Simulation summary

r2SCAN run on Nd2CuSn6 (Cmmm), (111) surface plane finished: work function = 3.78 eV
r²SCAN+rVV10 run on manganese(II) carbodiimide (R-3m) finished: shear modulus = 30 GPa, Young's modulus = 83 GPa
r2SCAN run on hexagonal MnPtGa, (10-12) surface plane finished: work function = 4.53 eV
HSE06 run on sodium metastannate (C2/c) finished: net magnetic moment = 0.00 μB/atom
r2SCAN run on YRu2 (P63/mmc), (10-12) surface plane, slab: large finished: adsorption energy of F by r2SCAN = -2.661 eV
an optimally tuned hybrid with spin-orbit coupling run on K2Ga4O7 (P21/c) finished: calculated band gap = 5.70 eV
r²SCAN+rVV10 run on ScCl (R-3m), (0001) surface finished: surface energy = 0.12 J/m2
r²SCAN+rVV10 run on KCuTe (P63/mmc) finished: formation energy = -0.69 eV/atom
r2SCAN run on Li2BaGa3 (Cmcm) finished: shear modulus = 23 GPa, Young's modulus = 56 GPa
r²SCAN+rVV10 run on Sc4BiS2 (P63/mmc) finished: formation energy = -1.42 eV/atom
r²SCAN+rVV10 run on Th2CBr3 (C2/m), (20-1) surface plane finished: ionization energy = 3.25 eV
r2SCAN run on Co4Pt5 (I4/mmm), (411) surface plane finished: surface energy = 2.06 J/m2
r2SCAN run on CsCl-type LuCd (Pm-3m) finished: shear modulus = 34 GPa, Young's modulus = 87 GPa
r2SCAN run on alpha-distrontium divanadate (P-1), point defect Li_i finished: binding energy of one added Li atom = 1.06 eV, voltage for one added Li atom = 1.06 V, volume that one added Li atom takes up = 8.5 Å³, change of the cell's net moment with one Li atom added = 1 μB
RPBE run on Fe2Co2Al (R-3m), (01-15) surface plane finished: adsorption energy of H by RPBE = -0.53 eV, adsorption energy of OH by RPBE = -0.45 eV, adsorption energy of H less that of OH by RPBE = -0.08 eV
r2SCAN run on Sr2AuBi (Fm-3m) finished: energy of the cheapest swap of two unlike atoms = 1.46 eV
r²SCAN+rVV10 run on PtAgBi2 (P-3m1), (01-11) surface plane finished: surface energy = 0.82 J/m2
r²SCAN+rVV10 run on CuAu-ordered Ga0.5Al0.5As (P-4m2) finished: calculated least direct gap = 1.57 eV
HSE06 run on double perovskite Sr2ZnUO6 finished: complexity factor of the electrons in HSE06 = 0.0, least vertical distance from the electrons' band to the next, near its edge, in HSE06 = 0.00 eV, assured complexity factor of the electrons in HSE06 = 0.0, assured density-of-states mass of the electrons in HSE06 = 14.23 mₑ, least vertical distance from the electrons' band to the next, near its edge, in HSE06, up to 5 eV = 0.00 eV
r2SCAN run on rock-salt gadolinium(II) oxide finished: formation energy = -2.96 eV/atom
r2SCAN run on Hf4ZrN4 (I4/m) finished: density = 12.24 g/cm³, energy above competing phases = 46 meV/atom, cohesive energy = 7.31 eV/atom, states at Fermi level = 0.42 per eV per atom
the study of a defect (r²SCAN+rVV10, against HSE06's band edges) run on ordered Sb2Se2.25S0.75 (P-1), point defect Ni_Sb finished: defect's formation energy in mid-gap, under the growth that favours it = 0.94 eV
RPBE run on In2AsS (P4/mmm), (210) surface finished: adsorption energy of whole H2O in RPBE = -0.18 eV
r2SCAN run on Cu2RhO5 (C2/c), (100) surface plane (remark: on (100), next to Cu and O) finished: energy of H2's fragments side by side in r2SCAN = -0.80 eV
the study of a defect (r²SCAN, against HSE06's band edges) run on Ga4SiO8 (C2/m), point defect Mg_i finished: defect's formation energy in mid-gap, under the growth that favours it = -0.37 eV, interstitial's formation energy in mid-gap, from its element = -3.33 eV
HSE06 run on BaY2MgO5 (Immm) finished: calculated band gap = 4.47 eV
the study of a defect (r²SCAN+rVV10, against HSE06's band edges) run on ordered InSb0.25As0.75 (P-43m), point defect Al_i finished: defect's formation energy in mid-gap, under the growth that favours it = 1.67 eV, interstitial's formation energy in mid-gap, from its element = 1.18 eV
HSE06 run on Ga7Al(BF4)8 (I-42m) finished: calculated band gap with spin-orbit coupling = 5.21 eV
r²SCAN+rVV10 run on BaPb(BO3)2 (R-3) finished: formation energy = -2.37 eV/atom
RPBE run on Ruddlesden-Popper Eu2TiO4, (001) surface plane finished: adsorption energy of whole CO2 in RPBE = -1.05 eV
r2SCAN run on Ni6Pt5 (P1) finished: elongation of the equilibrium shape = 1.02, flatness of the equilibrium shape = 1.01, mean surface energy of the equilibrium shape = 1.869 J/m², formation energy of a 5 nm particle = 0.108 eV per atom, sphericity of the equilibrium shape = 0.91
r2SCAN run on Th3Ni4Ge4 (Immm) finished: mean energy of a set of vacancies = 2.06 eV